Q: What does HSE06@PBE give for ordered Ge$_{0.5}$Si$_{0.5}$O$_2$ (P2/c, #13)?
A: The calculated minimum vertical band gap is 4.736 eV.